Simulation summary

r2SCAN gives an In atom (bonded to 4 O at 2.03 to 2.10 Å) in low-density a-InGaZnO4 (ρ = 5.53 g/cm³) (defect-free, quenched sample 6) (remark: such values missed their lab check, which had only other elements; a learned potential made the glass; the sign means little, as η is near 1) a quadrupole coupling C_Q of ¹¹⁵In of -127 MHz and a field-gradient asymmetry η of 0.91.